First-principles data

Cu4KS3 (#123), neutral potassium vacancy, 32-atom cell by PBEsol -> electronic DOS in a window of about ±0.4 eV centered on the Fermi energy 0.565 states/eV per atom
HfTeSe4 (P2/m), sheet, 2 layers by rVV10 (remark: doubtful) -> directionally averaged hole effective mass (harmonic mean) 0.384 m0
VNbO4 (Cm), neutral V vacancy (5-fold site), 36-atom cell, from the pure elements by PBEsol -> formation energy 2.17 eV
copper(III) fluoride, neutral copper vacancy in a sheet, 32-atom cell by HISS -> electron affinity χ 9.29 eV
PtFe3Zr8 (#21) by PBEsol -> lattice parameter a 5.603 Å, unit cell dimension b 8.943 Å, c lattice constant 8.870 Å, ρ 8.163 g/cm3, avg. NN distance rNN 2.669 Å, mean separation ⟨d⟩ between iron and its 10 closest neighbors 2.718 Å
NiSrSi3 (#107), germanium substituting for silicon (5-fold site), 1 in 27 by HSE06 (remark: doubtful: it includes the strain energy of another functional's geometry) -> substitution energy -0.01 eV
Nb4SiBi2, (100) slab, about 10 Å thick (on the ordered crystal's own axes), with Ta for the outermost Nb by HSE03 -> computed Eg 0.00 eV
Pd4BaGe4 (#87) by MACE-MPA-0 (machine-learned potential) -> softest optical mode frequency at q = 0 (negative if unstable) 30.87 cm^-1
Mg2CdZn2Se5 (I-4m2), (100) surface, 6.2 Å film by HSE06 -> computed minimum direct band gap 2.708 eV
ordered MgPbS1.75Se0.25 (#12), neutral lead vacancy (site 2 of 2), 32-atom cell, from the pure elements by LDA (remark: doubtful: it includes the strain energy of another functional's geometry) -> formation energy 2.39 eV
MoRh2O6 (#136), (001) face, 9.0 Å film by HISS (remark: doubtful) -> computed Eg 1.16 eV
ordered Cd0.75Hg0.25Se (#26), (110) face, 11.3 Å film by HSE12s -> computed minimum direct band gap 1.989 eV
MgRh2NiN (P4/mmm), neutral Mg vacancy, 30-atom cell by HSE06 -> electronic DOS in a window of about ±0.4 eV centered on the Fermi energy 0.387 states/eV per atom
MoIr2Al (P4/mmm), (110) surface, 4.0 Å film by rev-vdW-DF2 -> computed Eg 0.00 eV
ZrTaCSn (P-3m1), B substituting for C (next to 6 Zr), 1 in 8 by r2SCAN -> lattice parameter a 3.347 Å, c lattice constant 14.03 Å, average bond length at the dopant site (6 nearest neighbors) 2.339 Å, volumetric strain based on volume per atom 1.041 %
TiHfP (#157) by HSE06 -> electronic DOS in a window of about ±0.4 eV centered on the Fermi energy 0.609 states/eV per atom
Hf3ZrRu4 (Pmmm), neutral H interstitial, 32-atom cell, from the pure elements by r²SCAN+SOC (remark: doubtful: it includes the strain energy of another functional's geometry) -> formation energy 0.34 eV
LaCa, (110) slab, about 10 Å thick ({100} on the underlying cubic axes), with Li for the outermost Ca by r2SCAN -> WF 2.82 eV
ordered BaIrSn0.5Si0.5 (#99), neutral barium vacancy (next to 4 Ir and 4 Sn), 24-atom cell, from the pure elements by r2SCAN (remark: doubtful: it includes the strain energy of another functional's geometry) -> formation energy 1.06 eV
2H-SnS2 (P-3m1), As substituting for S, 1 in 18 by LDA (remark: doubtful: it includes the strain energy of another functional's geometry) -> substitution energy 2.02 eV
Ag2CuVTe4 (P-42m), neutral Cu-on-Ag antisite, 32-atom cell, from the pure elements by LDA (remark: doubtful: it includes the strain energy of another functional's geometry) -> formation energy 0.07 eV
Al3PtFeMn (#139) by r2SCAN (remark: doubtful) -> formation energy from the elements -0.48 eV atom⁻¹
PtO2 (Pa-3), (110) surface, 10.4 Å film by r2SCAN -> valence band maximum below the vacuum level 6.36 eV
Al6C3N2 (#166) by HSE06 -> computed maximum bandgap in the neighbourhood of the Fermi energy 0.448 eV, computed electronic gap between occupied and empty levels 0.448 eV